First-principles data

| crystal | space group | case | method | result |
|---|---|---|---|---|
| CTaV | P-3m1 | using the TaNbC cell parameters | r²SCAN | mean nearest-neighbour (NN) spacing 2.167 Å; average nearest-neighbor distance at the 3-coordinate V site 2.114 Å |
| ZGP | I-42d | using the SnGeP2 cell parameters | GGA-PBEsol | mean nearest-neighbour (NN) spacing 2.490 Å; average nearest-neighbor distance at the 4-coordinate Zn site 2.632 Å |